Simulation summary

* ZrIr$_3$Si$_2$ [C2/m]: r²SCAN+rVV10 total magnetic moment per atom 0.00 μB/atom